DFT results

Calculations on Si hopping along O-Si⁴⁺-O at a Si(001)/SiO2 interface, model A (around 18: Si-O-Si 144° and 154°) at +0.1% strain with r2SCAN (CP2K, on a learned potential's structure) yield an energy barrier for the hop of 1.77 eV. Calculations on B hopping along Si²⁺-O-Si⁴⁺ at a Si(001)/SiO2 interface, model B (across 29: Si-O-Si 160°) with HSE06 (VASP, on relaxed structures, arrangements: 3, hybrid on mesh: True, test path: True) yield an energy barrier for the hop of 0 eV.